Simulation summary

SrAu11Cu (P-1) was studied in r2SCAN+D3(BJ)-ATM (remark: doubtful), where its D(E) averaged from about 0.4 eV below to about 0.4 eV above EF equals 0.239 states/eV per atom.
Within PBEsol, Ag8Sn (I4/mmm) is found to have a bulk elastic modulus of 111 GPa.
Ti3Ga2N (P4132) was studied in r2SCAN+SOC, where its D(E) averaged from about 0.4 eV below to about 0.4 eV above EF equals 0.683 states/eV per atom.
Within r2SCAN, the neutral Ag_i defect in Ag3CuF8 (R-3m) (supercell of 24 atoms) (remark: doubtful) is found to have a M_tot per cell of 1 μB.
The Y_Sc defect in a sheet of scandium(III) selenide (1 out of 14) was studied in HSE06, where its VBM depth below vacuum equals 7.01 eV.
The N_O defect in RaPdO2 (Cmcm) (1 out of 16) was studied in PBEsol (remark: doubtful: the moment doesn't fit the electron count, so bands are partly filled on this k-mesh), where its M_tot per cell equals 0.534 μB and its largest atomic spin magnetic moment equals 0.159 μB.
Within r2SCAN, the Sc_Ta defect (14-fold site) in Zr2Ta3Ge4 (P21/c) (1 out of 12) is found to have an a of 6.987 Å, a length of lattice vector b of 6.982 Å, a unit-cell edge length c of 6.863 Å, a doped-site bond distance d_avg, averaged over the 14 nearest neighbours of 2.996 Å and a relative variation of the volume per atom of 0.566 %.
Within vdW-DF2, the InAl2NP2(100) surface (Imm2) (7.5 Å thick film) (remark: doubtful: it includes the strain energy of another functional's geometry) is found to have a surface energy γ of 0.96 J/m².
In3Ga3SSe5 (Cm) was studied in r2SCAN+D3(BJ), where its formation energy equals -0.67 eV atom⁻¹.
Within r2SCAN, the neutral Vac_Lu defect in LuScCu2O2Se2 (P4mm) (supercell size: 32 atoms, reference: pure elements) (remark: doubtful: it includes the strain energy of another functional's geometry) is found to have a defect formation enthalpy ΔHf of 7.90 eV.
Within TM, the MgScCu2(110) surface (Fm-3m) (4.5 Å thick film) is found to have a D(E) averaged from about 0.2 eV below to about 0.2 eV above EF of 1.052 states/eV per atom.
The Mg_Al defect (site 3 of 4) in ordered Ga0.375Al0.625N (Pm) (1 out of 10) was studied in HSEsol, where its calculated widest band gap in the vicinity of the Fermi level equals 4.244 eV and its calculated E_gap (HOMO-LUMO) equals 0.000 eV.